Task: estimate the GW (G₀W₀@PBEsol) result for tetragonal AlTaO4 (aluminum tantalate) (P-4m2) (lattice parameters set to ScTaO4 values).
Answer: calculated smallest valence-to-conduction band gap at the same k-point 4.256 eV

Task: estimate the HSE03 result for monoclinic Sc3GaN4 (C2/m) (lattice parameters set to Sc3InN4 values).
Answer: calculated smallest valence-to-conduction band gap at the same k-point 2.151 eV